rhombohedral ordered Cd0.8Hg0.2Se (R3m, rhombohedral) was studied in HSE06 hybrid DFT, where its lowest optical phonon at the zone centre (negative if imaginary) equals 21.82 cm⁻¹.
Within DFT (PBEsol), Sr3CaMg2 (P4/mmm) is found to have a lowest optical phonon at the zone centre (negative if imaginary) of 57.82 cm⁻¹, a resistivity from phonons at 300 K (in the basal plane) of 29.49 μΩ cm, a resistivity from phonons at 300 K (along c) of 42.55 μΩ cm, an electron-phonon coupling constant λ of 0.244 and an electrons' mean free path at 300 K of 7.312 nm.